{"formula": "monoclinic CBr3F3Ge", "sg": "C2/m", "case": "at 4 GPa", "xc": "HSE06+D3", "remark": "doubtful", "hole mass (harmonic mean over directions) [m_e]": 1.480}
{"formula": "triclinic C20H17N3O3", "sg": "P1", "case": "at 0.5 GPa", "xc": "mTASK", "remark": "doubtful", "hole mass (harmonic mean over directions) [m_e]": 5.870}